At the optB86b-vdW level, AgCo₄Sn [F4̄3m] shows a volume of 13.3 Å³ per atom.
According to HISS+SOC, tetragonal CsN3 [I4/mcm] has a calculated smallest direct gap of 5.993 eV.